According to HSE06, an Ar interstitial defect (Ar(i)) in S3SeZn4 (P-43m, No. 215) (atomically ordered alloy) (remark: the carriers may be the host's own; a lower state may be missing; a further charge may be stable; this method missed its lab check) has a most positive stable charge state of 2 e and a minimum stable charge state of 0.00 e.

At the r2SCAN with HSE06 band edges level, Sc on Ga's site in GaAl7N8 (Cm) (an ordered alloy) shows a most positive stable charge state of 1 e and a minimum stable charge state of 0.00 e.